DFT results

r²SCAN+rVV10 gives the surface obtained from clean α-MoO3(010) by exchanging 3.1 O/nm² for 2 F apiece (1.29 nm² supercell) (remark: a rebuilt layer, which a real surface needn't reach; the slab may be too thin) a q_F from Bader charge analysis, averaged over added F with 1 Mo in the first coordination shell of -0.57 e and an average F-Mo distance for added F with 1 bonded Mo neighbors of 1.843 Å.
r²SCAN+rVV10 predicts that initially bare monoclinic HfO2(-111), after replacing 6.9 O per nm² by 2 Cl each (1.31 nm² cell) (remark: a rebuilt layer, which a real surface needn't reach) has a q_Cl from Bader charge analysis, averaged over added Cl with 1 Hf in the first coordination shell of -0.59 e and an average Cl-Hf distance for added Cl with 1 bonded Hf neighbors of 2.324 Å.
r²SCAN+rVV10 gives initially clean w-ZnO(10-10) after exchanging 0.7 O per nm² for 2 Br each (1.34 nm² supercell) a q_Br from Bader charge analysis, averaged over added Br with 3 Zn in the first coordination shell of -0.54 e and an average Br-Zn distance for added Br with 3 bonded Zn neighbors of 2.562 Å.
r²SCAN+rVV10 predicts that HF-adsorbed fluorinated β-Ga2O3(010) (1.5 HF nm⁻², rearranged termination with terminal and bridging F) (1.37 nm² supercell) (remark: a rebuilt layer, which a real surface needn't reach) has a mean Bader charge (added F bonded to 1 Ga and 1 H) of -0.76 e, a mean F-Ga bond length (added F bonded to 1 Ga and 1 H) of 2.061 Å and a mean F-H bond length (added F bonded to 1 Ga and 1 H) of 0.996 Å.
r²SCAN+rVV10 predicts that Al2O3 (amorphous, OH-terminated, rearranged) with Br substituted for OH at an areal density of 1.8 nm⁻² (1.11 nm² supercell) (remark: a rebuilt layer, which a real surface needn't reach; one patch of a glass that a learned potential made) has a q_Br from Bader charge analysis, averaged over added Br with 1 Al in the first coordination shell of -0.80 e and an average Br-Al distance for added Br with 1 bonded Al neighbors of 2.326 Å.
r²SCAN+rVV10 gives Cl-adsorbed Al(111) (θ = 1.2 Cl/nm², initially adsorbate-free surface) (0.83 nm² supercell) a q_Cl from Bader charge analysis, averaged over added Cl with 1 Al in the first coordination shell of -0.84 e and an average Cl-Al distance for added Cl with 1 bonded Al neighbors of 2.183 Å.
r²SCAN+rVV10 predicts that initially bare (110)-oriented InP after a surface uptake of 0.7 × 10¹⁴ HBr/cm² (1.47 nm² supercell) has a q_Br from Bader charge analysis, averaged over added Br with 1 In in the first coordination shell of -0.58 e and an average Br-In distance for added Br with 1 bonded In neighbors of 2.518 Å.
r²SCAN+rVV10 gives Si0.5Ge0.5(100) with 3.3 O atoms per nm² adsorbed onto its 2×1 phase of doubly H-occupied dimers (one H on each atom) (1.23 nm² supercell) (remark: a rebuilt layer, which a real surface needn't reach; one random arrangement of the alloy) an avg. Bader charge of added O (bonded to 2 Si, ≥1 of them > 0.6 Å above it) of -1.70 e and a mean length of the bonds from added O to its Si neighbours (2 bonded, one or more over 0.6 Å higher than the O) of 1.635 Å.
r²SCAN+rVV10 predicts that a rearranged form of hydroxylated hexagonal La2O3(0001), with OH, after replacing 10.0 OH per nm² by Br (1.20 nm² cell) (remark: a rebuilt layer, which a real surface needn't reach) has a q_Br from Bader charge analysis, averaged over added Br with 2 La in the first coordination shell of -0.72 e and an average Br-La distance for added Br with 2 bonded La neighbors of 3.053 Å.
r²SCAN+rVV10 gives Br adsorbed on clean Si(100)-p(2×2) with tilted dimers, 5.1 atoms/nm² (1.18 nm² supercell) a q_Br from Bader charge analysis, averaged over added Br with 1 Si in the first coordination shell of -0.68 e and an average Br-Si distance for added Br with 1 bonded Si neighbors of 2.227 Å.
r²SCAN+rVV10 predicts that N-adsorbed Mo(100) (θ = 7.6 N/nm², initially adsorbate-free surface) (0.79 nm² supercell) (remark: r2SCAN+rVV10's magnetism here may be an artefact) has a q_N from Bader charge analysis, averaged over added N with 4 Mo in the first coordination shell of -1.44 e and an average N-Mo distance for added N with 4 bonded Mo neighbors of 2.118 Å.
r²SCAN+rVV10 predicts that a hydroxyl-terminated MgO(111) slab (13.1 bridging OH/nm²) that has adsorbed 1.1 HF/nm² (0.92 nm² supercell) (remark: a rebuilt layer, which a real surface needn't reach) has a q_F from Bader charge analysis, averaged over added F with 3 Mg in the first coordination shell of -0.91 e and an average F-Mg distance for added F with 3 bonded Mg neighbors of 2.026 Å.
r²SCAN+rVV10 gives O/TiN(100) with 16.8 O atoms nm⁻² adsorbed on the originally clean surface (0.71 nm² supercell) (remark: a rebuilt layer, which a real surface needn't reach; the slab may be too thin) a q_O from Bader charge analysis, averaged over added O with 2 Ti in the first coordination shell of -1.13 e and an average O-Ti distance for added O with 2 bonded Ti neighbors of 1.844 Å.
r²SCAN+rVV10 predicts that initially clean beta-Si3N4(10-10) with 3 O substituted for 2 N at each of 1.5 × 10¹⁴ sites/cm² (1.32 nm² supercell) (remark: a rebuilt layer, which a real surface needn't reach) has a q_O from Bader charge analysis, averaged over added O with 2 Si in the first coordination shell of -1.66 e and an average O-Si distance for added O with 2 bonded Si neighbors of 1.661 Å.
r²SCAN+rVV10 gives O-adsorbed Pt(111) (θ = 7.5 O/nm², initially adsorbate-free surface) (0.80 nm² supercell) (remark: a rebuilt layer, which a real surface needn't reach; r2SCAN+rVV10's magnetism here may be an artefact) a q_O from Bader charge analysis, averaged over added O with 3 Pt in the first coordination shell of -0.80 e and an average O-Pt distance for added O with 3 bonded Pt neighbors of 2.006 Å.
r²SCAN+rVV10 predicts that the (101) surface of anatase TiO2, initially clean, following adsorption of 3.4 HCl nm⁻² (1.16 nm² supercell) has a q_Cl from Bader charge analysis, averaged over added Cl with 1 Ti in the first coordination shell of -0.58 e and an average Cl-Ti distance for added Cl with 1 bonded Ti neighbors of 2.280 Å.
r²SCAN+rVV10 gives (0001)-oriented AlN with NH2 (θ = 0.75) and NH3 (θ = 0.25) preadsorbed on separate top Al atoms, plus HF adsorbed at an areal density of 4.0 × 10¹⁴ cm⁻² (1.00 nm² supercell) (remark: the polar slab has an unscreened field) a q_F from Bader charge analysis, averaged over added F with 1 Al in the first coordination shell of -0.90 e and an average F-Al distance for added F with 1 bonded Al neighbors of 1.704 Å.
r²SCAN+rVV10 gives initially clean monoclinic ZrO2(-111) with 5.3 HBr per nm² adsorbed (1.33 nm² supercell) (remark: a rebuilt layer, which a real surface needn't reach) a q_Br from Bader charge analysis, averaged over added Br with 1 Zr in the first coordination shell of -0.66 e and an average Br-Zr distance for added Br with 1 bonded Zr neighbors of 2.732 Å.
r²SCAN+rVV10 gives initially bare Cu(110), after adsorbing 2.8 S per nm² (0.72 nm² cell) a q_S from Bader charge analysis, averaged over added S with 5 Cu in the first coordination shell of -0.75 e and an average S-Cu distance for added S with 5 bonded Cu neighbors of 2.356 Å.
r²SCAN+rVV10 gives a rearranged F-bearing amorphous SiO2 surface at an adsorbed HF coverage of 0.7 nm⁻² (1.45 nm² supercell) (remark: a rebuilt layer, which a real surface needn't reach; one patch of a glass that a learned potential made) a q_H from Bader charge analysis, averaged over added H with 1 O in the first coordination shell of 0.63 e and an average H-O distance for added H with 1 bonded O neighbors of 0.960 Å.
r²SCAN+rVV10 gives the hydroxyl-covered (111) facet of bixbyite-structured In2O3 carrying 3.4 bridged OH groups per square nanometer, after taking up 0.6 HCl per square nanometer (1.78 nm² supercell) (remark: a rebuilt layer, which a real surface needn't reach) a q_H from Bader charge analysis, averaged over added H with 1 O in the first coordination shell of 0.65 e and an average H-O distance for added H with 1 bonded O neighbors of 1.027 Å.
r²SCAN+rVV10 gives initially bare CoSi2(111), ending in a Si-Co-Si trilayer, after adsorbing 3.6 F per nm² (1.10 nm² cell) a q_F from Bader charge analysis, averaged over added F with 1 Si in the first coordination shell of -0.87 e and an average F-Si distance for added F with 1 bonded Si neighbors of 1.603 Å.
r²SCAN+rVV10 gives initially bare Ni(100), after adsorbing 16.7 S per nm² (0.96 nm² cell) (remark: a rebuilt layer, which a real surface needn't reach; its electronic state is in doubt) an avg. Bader charge of added S (bonded to 7 Ni, ≥1 of them > 0.6 Å above it) of -0.66 e and a mean length of the bonds from added S to its Ni neighbours (7 bonded, one or more over 0.6 Å higher than the S) of 2.235 Å.
r²SCAN+rVV10 predicts that O adsorbed on clean diamond C(100)-2×1 with unbuckled dimers, 1.0 atoms/nm² (1.01 nm² supercell) (remark: r2SCAN+rVV10's magnetism here may be an artefact) has a q_O from Bader charge analysis, averaged over added O with 2 C in the first coordination shell of -0.89 e and an average O-C distance for added O with 2 bonded C neighbors of 1.427 Å.
r²SCAN+rVV10 predicts that InGaZnO4 (amorphous, OH-terminated, rearranged) with Cl substituted for OH at an areal density of 0.9 nm⁻² (1.16 nm² supercell) (remark: one patch of a glass that a learned potential made) has a q_Cl from Bader charge analysis, averaged over added Cl with 1 In in the first coordination shell of -0.67 e and an average Cl-In distance for added Cl with 1 bonded In neighbors of 2.411 Å.
r²SCAN+rVV10 gives H-adsorbed W(110) (θ = 7.1 H/nm², initially adsorbate-free surface) (0.85 nm² supercell) a q_H from Bader charge analysis, averaged over added H with 3 W in the first coordination shell of -0.49 e and an average H-W distance for added H with 3 bonded W neighbors of 1.993 Å.
r²SCAN+rVV10 predicts that N/NiAl(110) with 4.3 N atoms nm⁻² adsorbed on the originally clean surface (0.92 nm² supercell) (remark: a rebuilt layer, which a real surface needn't reach) has a q_N from Bader charge analysis, averaged over added N with 3 Al in the first coordination shell of -2.37 e and an average N-Al distance for added N with 3 bonded Al neighbors of 1.821 Å.